Calculated properties

## cubic silicon (Si) (space group #227), Au replacing Si at a full screw dislocation, Burgers vector 1/2⟨110⟩, line along ⟨110⟩, core structure: glide set, reconstructed with a double period, one defect per 15.4 Å of line
r²SCAN results
nearest-neighbour distance of Au in the bulk, charge state 0: 2.42 Å
Löwdin partial charge of Au in the bulk for the 0 charge state: 0.69 e
local magnetic moment of Au in the bulk host, charge state 0 (Hirshfeld partitioning): 0.56 μ_B
ΔV_rel (bulk, q = 0): 3.2 Å^3

## cubic germanium (Ge) (space group #227), substitutional Au on the Ge site at the 30° Shockley partial dislocation, Burgers vector 1/6⟨112⟩, line along ⟨110⟩, glide plane (111), core structure: glide set, with its core atoms paired along the line, one defect per 16.1 Å of line
r²SCAN results
nearest-neighbour distance of Au in the bulk, charge state -1: 2.45 Å
Löwdin partial charge of Au in the bulk for the -1 charge state: 0.72 e